Computed values

compound & space group & case & functional & net magnetic moment [μB per atom] \\
\hline
CrOCl & Pmmn & free-standing 2D crystal, N = 3 layers & DFT-r2SCAN & 1.00 \\
MnFeP$_2$Te$_6$ & - & free-standing 2D crystal & DFT (LDA) & 0.24 \\